| formula | symmetry | functional | net magnetic moment μ [μ_B/atom] |
|---|---|---|---|
| CeEuN2 | R-3m | r2SCAN | 1.75 |
| TiPdZn | P63/mmc | r2SCAN | 0.00 |
| orthorhombic Ru7IrO16 | No. 71 | r2SCAN | 0.03 |
| cubic MnRh | No. 221 | r2SCAN | 0.00 |